[r²SCAN] Ag₃Mg₂ (C2/m): ΔH_f = -0.1 eV atom⁻¹
[r²SCAN+rVV10] Ge₄SbAsTe₄ (R-3m): ΔH_f = 0.0 eV atom⁻¹